DFT results

According to r2SCAN, the superlattice intrinsic stacking fault on (1 1 1) with displacement vector 1/3[-1 -1 2] in L12 Al3Lu (remark: not checked against measurements) has a stacking fault energy of 0.146 J/m².
At the PBEsol level, the extrinsic stacking fault on (1 1 1) with displacement vector 1/6[1 1 -2] on each of two planes in fcc Au (remark: not checked against measurements) shows a stacking fault energy of 0.034 J/m².